{"formula": "orthorhombic In3GaTe4", "sg": "Pmmm, #47", "case": "-2.4% uniaxial strain along [010]", "xc": "r2SCAN", "maximum first-shell bond length around tellurium [Å]": 3.128, "avg. transverse strain εT [%]": 0.622}